Simulation summary

Calculations on the reaction GeH4(g) → GeH3* + H* (dissociative adsorption; GeH3 goes to the C atom and H to the Si atom) at two bonded surface atoms (bare Si and bare C) on otherwise hydrogen-terminated 4H-SiC(11-20) surface (cell area 1.07 nm²) with r2SCAN+rVV10 (remark: charges from the smooth valence density) yield a net charge on the reacting C atom from Bader analysis of the transition state of -2.62 e, a net charge on the reacting Si atom from Bader analysis of the transition state of 2.72 e, a net charge on the reacting Ge atom from Bader analysis of the transition state of 1.33 e and a net charge on the reacting H atom from Bader analysis of the transition state of -0.57 e.